First-principles data

- 4H-silicon carbide, Ta atom occupying a C lattice site, 4H crystal with 1E20 cm-3 defects of charge +1, Ta sitting off the k-type C lattice site, carrier-phonon scattering omitted, orientation-averaged: PBEsol (partly with r2SCAN force constants) + T-matrix and Boltzmann transport (remark: the same calculation in r2SCAN missed its lab check on dopants that give free carriers; the defect's scattering is probably a little low; from a small supercell, whose images affect the defect strongly) lattice contribution to the thermal conductivity at 200 K 130 W m⁻¹ K⁻¹, lattice contribution to the thermal conductivity at 400 K 78.2 W m⁻¹ K⁻¹, lattice contribution to the thermal conductivity at 600 K 60.1 W m⁻¹ K⁻¹